First-principles data

compound	space group	method	remark	E_form [eV atom⁻¹]
orthorhombic Li₄CuNI₂	Immm	hybrid DFT (HSE06)	-	-0.84
tetragonal CaZnGeH	P4/nmm	hybrid DFT (HSE06)	doubtful: it includes the strain energy of another functional's geometry	-0.38
CaLiSn	I4/mmm	PET-OMAD-S (machine-learned potential)	-	-0.52
hexagonal Zr₆CoSe₂	P-62m	hybrid DFT (HSE06)	doubtful: it includes the strain energy of another functional's geometry	-0.74
orthorhombic HfPb₂GeO₈	Imm2	DFT (r2SCAN)	-	-1.80
cubic BaSr₂Mg	Fm-3m	hybrid DFT (HSE06)	-	0.05
tetragonal Lu₂PtAg	P4/mmm	SCAN	-	-0.96
In5Sb3Te3	Pmm2	GAM	-	-0.15
hexagonal ScRhSi	P-62m	DFT (r2SCAN)	-	-1.15
rhombohedral ordered In₀.₈Al₀.₂P₀.₄Sb₀.₆	R3m	DFT (PBEsol)	-	-0.11
orthorhombic Nb₃MoRu₂	Cmmm	BEEF-vdW	-	-0.25
rhombohedral InAl₃AsBi₃	R3m	DFT (PBEsol)	-	0.03
cubic CaAg₂La	Fm-3m	DFT (LDA)	-	-0.30
trigonal TiTa₃C₂	P3m1	DFT (r2SCAN)	-	-0.73
monoclinic Sc₆As₂PS₃	C2/m	PET-OMAD-S (machine-learned potential)	-	-1.79
orthorhombic ordered BaZn₀.₇₅Cd₀.₂₅Sn	Imm2	DFT (PBEsol)	-	-0.55